gas-phase reaction Al(CH2Ph)Cl2 → AlCl2 + CH2Ph | r2SCAN-D4//PBE0-D3(BJ) (remark: not checked against measurements) | bond dissociation energy at 298 K (as an enthalpy) 263.5 kJ mol⁻¹
gas-phase reaction GePh4 → GePh3 + Ph | ωB97M(2)//PBE0-D3(BJ) (remark: not checked against measurements) | bond dissociation energy at 298 K (as an enthalpy) 387.3 kJ mol⁻¹
gas-phase reaction In(mmp) → In + mmp, mmp: 1-methoxy-2-methyl-2-propoxo | ωB97M(2)//PBE0-D3(BJ) (remark: not checked against measurements; spin-orbit coupling is treated only roughly) | bond dissociation energy at 298 K (as an enthalpy) 374.7 kJ mol⁻¹
gas-phase reaction GaH2Me → GaH2 + Me | PBE0-D3(BJ) (remark: not checked against measurements) | bond dissociation energy at 298 K (as an enthalpy) 308.5 kJ mol⁻¹ | reaction entropy change at 298 K, 1 bar 149 J/(mol K)
gas-phase reaction SiF2Cl2 → SiF2Cl + Cl | PBE0-D3(BJ) | bond dissociation energy at 298 K (as an enthalpy) 468.2 kJ mol⁻¹ | reaction entropy change at 298 K, 1 bar 147 J/(mol K)
gas-phase reaction LaCl3 → LaCl2 + Cl | ωB97M(2)//PBE0-D3(BJ) (remark: not checked against measurements) | bond dissociation energy at 298 K (as an enthalpy) 512.9 kJ mol⁻¹
gas-phase reaction GeMe3(iPr-amd) → GeMe3 + iPr-amd, iPr-amd: N,N'-diisopropylacetamidinato | CCSD(T)//PBE0-D3(BJ) (remark: not checked against measurements) | bond dissociation energy at 298 K (as an enthalpy) 326.1 kJ mol⁻¹
gas-phase reaction TiCl3(OH) → TiCl2(OH) + Cl | PBE0-D3(BJ) | bond dissociation energy at 298 K (as an enthalpy) 376.8 kJ mol⁻¹ | reaction entropy change at 298 K, 1 bar 137 J/(mol K)
gas-phase reaction Mg(acac)2(NCMe) → Mg(acac)2 + MeCN, NCMe: acetonitrile, acac: acetylacetonato | r2SCAN-D4//PBE0-D3(BJ) (remark: not checked against measurements) | bond dissociation energy at 298 K (as an enthalpy) 29.9 kJ mol⁻¹
gas-phase reaction WOF4(CO) → WOF4 + CO | ωB97M(2)//PBE0-D3(BJ) (remark: this method missed its lab check) | bond dissociation energy at 298 K (as an enthalpy) 34.6 kJ mol⁻¹
gas-phase reaction AlMe2(OEt) → AlMe(OEt) + Me | CCSD(T)//PBE0-D3(BJ) (remark: not checked against measurements) | bond dissociation energy at 298 K (as an enthalpy) 344.3 kJ mol⁻¹
gas-phase reaction Co(acac)(CO)2 → Co(CO)2 + acac, acac: acetylacetonato | r2SCAN-D4//PBE0-D3(BJ) (remark: not checked against measurements; a ground state's spin is unsure) | bond dissociation energy at 298 K (as an enthalpy) 362.5 kJ mol⁻¹
the gas-phase reaction AlMe2(NC4H8) → AlMe2 + NC4H8, NC4H8: pyrrolidino | ωB97M-V//PBE0-D3(BJ) (remark: not checked against measurements) | bond dissociation energy at 298 K (as an enthalpy) 398.7 kJ mol⁻¹ | Gibbs energy change on reaction at 298 K and 1 bar 347 kJ mol⁻¹ | Gibbs energy change on reaction at 500 K and 1 bar 309 kJ mol⁻¹ | Gibbs energy change on reaction at 700 K and 1 bar 271 kJ mol⁻¹
gas-phase reaction GeMe2(NH2)2 → GeMe2(NH2) + NH2 | CCSD(T)//PBE0-D3(BJ) (remark: not checked against measurements) | bond dissociation energy at 298 K (as an enthalpy) 369.0 kJ mol⁻¹
gas-phase reaction GaH2Cl → GaH2 + Cl | CCSD(T)//PBE0-D3(BJ) (remark: not checked against measurements) | bond dissociation energy at 298 K (as an enthalpy) 443.7 kJ mol⁻¹
gas-phase reaction Mn(C5Me5)2 → Mn(C5Me5) + C5Me5 | r2SCAN-D4//PBE0-D3(BJ) (remark: not checked against measurements; the functionals disagree widely) | bond dissociation energy at 298 K (as an enthalpy) 309.0 kJ mol⁻¹
gas-phase reaction AlMe3(PMe3) → AlMe3 + PMe3 | ωB97M(2)//PBE0-D3(BJ) (remark: this method missed its lab check) | bond dissociation energy at 298 K (as an enthalpy) 84.7 kJ mol⁻¹
gas-phase reaction Y(allyl)3 → Y(allyl)2 + allyl | r2SCAN-D4//PBE0-D3(BJ) (remark: not checked against measurements) | bond dissociation energy at 298 K (as an enthalpy) 291.6 kJ mol⁻¹
the gas-phase reaction CoCp(CO)(OH2) → CoCp(OH2) + CO | PBE0-D3(BJ) (remark: this method missed its lab check; a ground state's spin is unsure) | bond dissociation energy at 298 K (as an enthalpy) 151.8 kJ mol⁻¹ | reaction entropy change at 298 K, 1 bar 149 J/(mol K)
gas-phase reaction Ir(iPr-amd)(CO)2 → Ir(CO)2 + iPr-amd, iPr-amd: N,N'-diisopropylacetamidinato | PBE0-D3(BJ) (remark: not checked against measurements; spin-orbit coupling is treated only roughly) | bond dissociation energy at 298 K (as an enthalpy) 427.3 kJ mol⁻¹ | reaction entropy change at 298 K, 1 bar 186 J/(mol K)
gas-phase reaction Zr(OMe)4(OH2) → Zr(OMe)4 + H2O | CCSD(T)//PBE0-D3(BJ) (remark: not checked against measurements) | bond dissociation energy at 298 K (as an enthalpy) 40.4 kJ mol⁻¹
gas-phase reaction Ir(EtCp)(cod) → Ir(cod) + EtCp, cod: 1,5-cyclooctadiene | r2SCAN-D4//PBE0-D3(BJ) (remark: not checked against measurements) | bond dissociation energy at 298 K (as an enthalpy) 447.7 kJ mol⁻¹
gas-phase reaction LaCp2Et → LaCp2 + Et | PBE0-D3(BJ) (remark: not checked against measurements) | bond dissociation energy at 298 K (as an enthalpy) 243.1 kJ mol⁻¹ | reaction entropy change at 298 K, 1 bar 150 J/(mol K)
the gas-phase reaction SnCl3(OH) → SnCl3 + OH | PBE0-D3(BJ) (remark: not checked against measurements) | bond dissociation energy at 298 K (as an enthalpy) 338.8 kJ mol⁻¹ | reaction entropy change at 298 K, 1 bar 138 J/(mol K)
the gas-phase reaction SiMe3Cl → SiMe3 + Cl | r2SCAN-D4//PBE0-D3(BJ) | bond dissociation energy at 298 K (as an enthalpy) 481.4 kJ mol⁻¹
the gas-phase reaction Mg(NEt2)2 → Mg(NEt2) + NEt2 | PBE0-D3(BJ) (remark: not checked against measurements) | bond dissociation energy at 298 K (as an enthalpy) 280.4 kJ mol⁻¹ | reaction entropy change at 298 K, 1 bar 179 J/(mol K)
gas-phase reaction AlMe2(CH2tBu) → AlMe2 + CH2tBu | ωB97M(2)//PBE0-D3(BJ) (remark: not checked against measurements) | bond dissociation energy at 298 K (as an enthalpy) 336.8 kJ mol⁻¹
the gas-phase reaction Ni(CO)3(N2) → Ni(CO)2(N2) + CO | CCSD(T)//PBE0-D3(BJ) | bond dissociation energy at 298 K (as an enthalpy) 119.2 kJ mol⁻¹
gas-phase reaction GeCl3(OiPr) → GeCl2(OiPr) + Cl | ωB97M(2)//PBE0-D3(BJ) | bond dissociation energy at 298 K (as an enthalpy) 383.3 kJ mol⁻¹
gas-phase reaction LaCp2(OSiMe3) → LaCp2 + OSiMe3 | ωB97M(2)//PBE0-D3(BJ) (remark: not checked against measurements) | bond dissociation energy at 298 K (as an enthalpy) 545.3 kJ mol⁻¹
gas-phase reaction CrF3 → CrF2 + F | CCSD(T)//PBE0-D3(BJ) | bond dissociation energy at 298 K (as an enthalpy) 449.2 kJ mol⁻¹
the gas-phase reaction BH3(CO) → BH3 + CO | r2SCAN-D4//PBE0-D3(BJ) (remark: this method missed its lab check) | bond dissociation energy at 298 K (as an enthalpy) 151.8 kJ mol⁻¹